Calculations on HfCl4 adsorbed on a full inhibitor layer of acetic acid (bound by AcOH + OH* → C2H3O2* + H2O; 3.4 per nm²) on amorphous SiO₂ film surface with an areal OH density of 4.1/nm² (1.45 nm² of surface per supercell) with optB88-vdW//r2SCAN+rVV10 (remark: not checked against measurements; one patch of a glass that a learned potential made; the slab has a lower form) yield a molecular adsorption energy (negative if bound) of -1.37 eV.
With r2SCAN+rVV10, we obtain for tetraisopropoxohafnium adsorbed on a full inhibitor layer of acetic acid (bound by AcOH + NH2* → C2H3O2* + NH3; 4.3 per nm²), less one molecule per cell, on amorphous Si₃N₄ surface with 4.3 NH₂ nm⁻² and 4.3 NH nm⁻² (1.16 nm² of surface per supercell) (remark: not checked against measurements; crowded by its periodic images; one patch of a glass that a learned potential made; the slab has a lower form) a molecular adsorption energy (negative if bound) of -1.40 eV.
Calculations on H2 adsorbed on a full inhibitor layer of acetic acid (bound by AcOH + OH* → C2H3O2* + H2O; 5.4 per nm²) on amorphous Al2O3 with 7.2 OH per nm² (1.11 nm² cell) with rev-vdW-DF2//r2SCAN+rVV10 (remark: r2SCAN+rVV10 missed its lab check on layers' densities and losses; one patch of a glass that a learned potential made; the reference surface relaxed to a lower form; the slab has a lower form) yield a molecular adsorption energy (negative if bound) of -0.09 eV.
With ωB97M-V//r2SCAN+rVV10, we obtain for tetrakis(dimethylamido)hafnium adsorbed on a full inhibitor layer of trimethoxy(phenyl)silane (bound by SiPh(OMe)3 + H* → SiC8H11O2* + CH4O; 2.5 per nm²) on amorphous HfO₂ film surface with an areal OH density of 6.7/nm² (1.19 nm² of surface per supercell) (remark: not checked against measurements; one patch of a glass that a learned potential made) a molecular adsorption energy (negative if bound) of -0.98 eV.
With r2SCAN+rVV10, we obtain for SiCl4 adsorbed on bare Si₀.₅Ge₀.₅(100) in the p(2×2) buckled-dimer reconstruction (1.22 nm² of surface per supercell) (remark: not checked against measurements; one random arrangement of the alloy) a molecular adsorption energy (negative if bound) of -0.45 eV.
Calculations on ZrCl4 adsorbed on a full inhibitor layer of butanethiol (bound by BuSH → C4H9S* + ½ H2; 5.6 per nm²), less one molecule per cell, on bare TiN(100) slab (1.78 nm² of surface per supercell) with rev-vdW-DF2//r2SCAN+rVV10 (remark: not checked against measurements; its electronic state is in doubt; the reference layer relaxed to a lower form) yield a molecular adsorption energy (negative if bound) of -0.33 eV.
Calculations on trichloro(cyclopentadienyl)hafnium adsorbed on Si(100)-(2×1):H with one H per dimer atom (1.18 nm² of surface per supercell) with HSE06-D3(BJ)//r2SCAN+rVV10 (remark: not checked against measurements) yield a molecular adsorption energy (negative if bound) of -0.67 eV.
With r2SCAN+rVV10, we obtain for (ethylcyclopentadienyl)(pyrrolyl)ruthenium adsorbed on Cu₂O(100) with a bridging OH density of 5.6 nm⁻², as a model of the native oxide on Cu (1.43 nm² of surface per supercell) (remark: not checked against measurements) a molecular adsorption energy (negative if bound) of -1.17 eV.
With HSE06-D3(BJ)//r2SCAN+rVV10, we obtain for bis(cyclopentadienyl)dihydridomolybdenum adsorbed on AlN(0001) with 3/4 ML NH₂ and 1/4 ML NH₃ on the top-layer Al atoms (1.00 nm² of surface per supercell) (remark: not checked against measurements; the polar slab has an unscreened field) a molecular adsorption energy (negative if bound) of -0.74 eV.
With optB88-vdW//r2SCAN+rVV10, we obtain for H2 adsorbed on amorphous TiO2 with 4.1 OH per nm², carrying the product of O-H* + MoO2Cl2 → O-MoO2Cl* + HCl (1.46 nm² cell) (remark: not checked against measurements; one patch of a glass that a learned potential made; the precursor's own reaction is doubtful) a molecular adsorption energy (negative if bound) of -0.06 eV.
With rev-vdW-DF2//r2SCAN+rVV10, we obtain for bis(ethylcyclopentadienyl)ruthenium adsorbed on a full inhibitor layer of (dimethylamino)trimethylsilane (bound by SiMe3(NMe2) → SiC5H14N* + ½ H2; 1.9 per nm²), less one molecule per cell, on clean Ru(0001) (1.57 nm² of surface per supercell) (remark: not checked against measurements) a molecular adsorption energy (negative if bound) of -0.58 eV.
Calculations on pyrrole adsorbed on clean W(110) (1.13 nm² of surface per supercell) with rev-vdW-DF2//r2SCAN+rVV10 (remark: this method missed its lab check on desorption) yield a molecular adsorption energy (negative if bound) of -2.37 eV.